formula	symmetry	case	functional	remark	result
TaFeAs	P6̄2m, hexagonal	-	DFT (r2SCAN)	doubtful: it relaxed to a cell whose proportions differ from the given one's by over 8%	density of states within about 0.4 eV of the Fermi level 0.476 states/eV per atom; spin polarisation near the Fermi level 15.04 %; largest spin moment on one atom 2.261 μB
NiAl2O4	I41/amd	Cr substituting for Al, 1 in 8	DFT-PBEsol	doubtful: the smearing may have much effect on the result	net spin moment of the cell 10.91 μB